Calculated properties

formula & space group & case & functional & remark & result \\
\hline
Hf3VCo4 & #123 & - & DFT (LDA) & - & theoretical VBM–CBM gap 0.00 eV \\
ordered Ga0.25Al0.75P0.75As0.25 & #156 & - & DFT-HSE06 & - & theoretical VBM–CBM gap 2.29 eV \\
ScAgZnAl & #216 & using the ScCuZnAl cell parameters & WC & - & theoretical VBM–CBM gap 0.00 eV \\
V2Nb2CN & P3m1 & - & OFR2 & - & E_f -0.76 eV atom⁻¹ \\
TaMnSe5 & #11 & - & rVV10 & not the ground state & average volume per atom 22.5 A^3/atom \\
CoP2 & Pa-3 & - & DFT-PBEsol & - & lowest q = 0 optical phonon frequency ν_opt (minus sign if imaginary) -67.28 1/cm \\
Sn2Si11C & #44 & - & DFT-r2SCAN & - & density of electronic states g(E) within roughly 0.4 eV on either side of the Fermi level 0.105 states/eV per atom \\
Mn2Co5 & #166 & - & PBEsol+DMFT & - & largest screened d-shell local moment in the paramagnetic phase 2.714 μB; largest instantaneous d-shell magnetic moment 3.156 μB \\
In3Al2B3P8 & P222 & - & DFT-r2SCAN & - & hole eff. mass (directional harmonic avg.) 0.261 m_0 \\
LaB4C4 & P-6m2 & - & DFT-HSE06 & - & theoretical VBM–CBM gap 0.00 eV \\
SrCaMgH6 & #156 & - & DFT-HSE06 & - & second-order elastic constant C33 95.34 GPa; second-order elastic constant C44 40.12 GPa; Poisson's ratio (Hill) 0.187; longitudinal wave speed c_L in a polycrystal 6.241 km s⁻¹; transverse elastic wave velocity in the polycrystal 3.873 km s⁻¹; Debye temperature from elastic constants 567.3 K \\
Cr6SnPb & #200 & - & DFT-r2SCAN & - & mass per unit volume 9.613 g/cm3; unit cell dimension a 4.794 angstrom; avg. NN distance at the Cr site (14 neighbors) 2.787 angstrom \\